BaZrGeO5 [C2/c], neutral Ba vacancy, 32-atom cell, from the pure elements; SevenNet-l3i5 (machine-learned potential); defect formation enthalpy ΔH_f 8.89 eV
Cd5 S1 Te5 Zn1 [P3m1], V(Cd)× (site 4 of 5), 36-atom cell, from the pure elements; GAM (remark: doubtful: it includes the strain energy of another functional's geometry); defect formation enthalpy ΔH_f 2.56 eV
Ni1 Sc2 Zn3 [R-3m], Sc(Zn)×, 24-atom cell, from the pure elements; TM (remark: doubtful: it includes the strain energy of another functional's geometry); defect formation enthalpy ΔH_f 0.83 eV
Ir3 Rh1 [C2/m], V(Ir)× (site 3 of 3), 32-atom cell, Ir-rich; GGA-PBEsol; defect formation enthalpy ΔH_f 2.14 eV
Fe1 La2 Na1 O6 [R-3], H(i)×, 30-atom cell, from the pure elements; r2SCAN meta-GGA; defect formation enthalpy ΔH_f -0.13 eV
ScNi2P2 [P-3m1], neutral Ni vacancy, 30-atom cell, from the pure elements; r2SCAN+rVV10; defect formation enthalpy ΔH_f 1.71 eV
Cd4HgZnTe6 [R3], neutral Te-on-Cd antisite (site 1 of 2), 24-atom cell, from the pure elements; PET-OMAD-S (machine-learned potential); defect formation enthalpy ΔH_f 2.17 eV
Al8 Mo2 Ta1 Ti1 [Imm2], V(Al)× (next to 6 Al, 3 Mo, 1 Ta and 2 Ti), 36-atom cell, from the pure elements; r2SCAN meta-GGA; defect formation enthalpy ΔH_f 1.90 eV
Ga9 Hf2 Sc1 [P4/mmm], V(Sc)×, 48-atom cell, from the pure elements; r2SCAN+D3(BJ)-ATM; defect formation enthalpy ΔH_f 2.29 eV
Sb1 Sc1 Sr1 [I4/mmm], V(Sb)×, 30-atom cell, from the pure elements; HSE06 hybrid DFT (remark: doubtful: it includes the strain energy of another functional's geometry); defect formation enthalpy ΔH_f 4.33 eV
Ga5 Mg1 [R32], V(Ga)× (next to 10 Ga and 2 Mg), 24-atom cell, Ga-rich; HSE06 hybrid DFT (remark: doubtful: it includes the strain energy of another functional's geometry); defect formation enthalpy ΔH_f 0.23 eV
Au1 La5 Pd2 [I4/mcm], V(La)× (14-fold site), 32-atom cell, from the pure elements; MS-B86bl (remark: doubtful: it includes the strain energy of another functional's geometry); defect formation enthalpy ΔH_f 1.12 eV
Mg3 O7 Zn4 [C2], V(O)× (site 2 of 4), 28-atom cell, from the pure elements; GGA-PBEsol; defect formation enthalpy ΔH_f 4.26 eV
Cd5 S4 Se3 Zn2 [R3m], V(Se)× (site 1 of 3), 42-atom cell, from the pure elements; HSE06 hybrid DFT (remark: doubtful: it includes the strain energy of another functional's geometry); defect formation enthalpy ΔH_f 2.60 eV
O2 Te1 Y2 [I4/mmm], V(Te)×, 25-atom cell, from the pure elements; PET-MAD-S 1.6 (machine-learned potential); defect formation enthalpy ΔH_f 3.93 eV
Cu2 In2 Ni1 Rh1 Zr2 [P-4m2], Ni(Cu)× (site 1 of 2), 32-atom cell, from the pure elements; AM05 (remark: doubtful: it includes the strain energy of another functional's geometry); defect formation enthalpy ΔH_f -0.35 eV
Mn8 Nb1 Ru3 [P3m1], Nb(Mn)× (site 1 of 4), 36-atom cell, from the pure elements; PET-OMat-S (machine-learned potential); defect formation enthalpy ΔH_f 1.33 eV
Al2 Ga4 In1 P7 [R3m], In(P)× (site 3 of 7), 42-atom cell, from the pure elements; r2SCAN meta-GGA; defect formation enthalpy ΔH_f 4.26 eV
Ge4 La1 Rh2 Y1 [C2/m], V(Rh)×, 32-atom cell, from the pure elements; r2SCAN+SOC (remark: doubtful: it includes the strain energy of another functional's geometry); defect formation enthalpy ΔH_f 2.51 eV
Sr2Pd4Sn3As [P-4m2], neutral Sn vacancy (5-fold site), 30-atom cell, from the pure elements; PET-OMat-S (machine-learned potential); defect formation enthalpy ΔH_f 1.90 eV
Bi1 Co2 Mg1 O6 [R3], Co(Mg)×, 40-atom cell, from the pure elements; r2SCAN+rVV10 (remark: doubtful: the run may have ended in a false, metastable or unconverged electronic or spin state); defect formation enthalpy ΔH_f 4.43 eV
As2 Te5 [C2/m], V(Te)× (2-fold site), 35-atom cell, As-rich; r2SCAN+D3(BJ); defect formation enthalpy ΔH_f 0.79 eV
Ba2 Ca1 Sr1 [F-43m], Ba(Sr)×, 32-atom cell, from the pure elements; r2SCAN+SOC; defect formation enthalpy ΔH_f 0.09 eV
SrLaAuGe [F-43m], neutral N interstitial, 32-atom cell, from the pure elements; r2SCAN meta-GGA; defect formation enthalpy ΔH_f -0.52 eV